WB6O12 (R-3) | r2SCAN | energy of formation: -2.44 eV/atom
Li3UN3 (Pm-3m) | r2SCAN | energy of formation: -1.16 eV/atom